{"compound": "Tc8NiPd", "space_group": "Amm2", "method": "r²SCAN", "cell volume per atom [Å³/atom]": 13.9}
{"compound": "Zr2IrAl3", "space_group": "R-3m", "system": "(10-11) surface", "method": "learned potential, on a structure that it relaxed and DFT didn't", "adsorption energy of CO predicted by a machine-learned interatomic potential on its own optimized structure, with no DFT optimization [eV]": -2.22}
{"compound": "TiPtSi", "space_group": "F-43m", "method": "PBEsol", "incompressibility [GPa]": 180}
{"compound": "AgAuSe", "space_group": "P21/m", "method": "r²SCAN", "cell volume per atom [Å³/atom]": 22.4}